When ZrCo4Rh5 (P4/m) is calculated with r2SCAN, the total magnetic moment per atom is 1.10 μB/atom.